bixbyite In2O3, Zn_{In}-Hf_{In}, charge +1, spin 1/2, on the In site with 6 O at a mean 2.19 Å and the In site with 6 O at a mean 2.19 Å, about C1 symmetry, nucleus: Zn with 6 O at 2.06 to 2.31 Å, part of the defect, 2.08 Å from the atom with the most spin; DFT-HSE06 (remark: a lower, rearranged state exists; the isotropic part lacks core polarization); principal ⁶⁷Zn hyperfine value (smallest in size) -49.7 MHz; principal ⁶⁷Zn hyperfine value (middle in size) -53.2 MHz; principal ⁶⁷Zn hyperfine value (largest in size) -62.4 MHz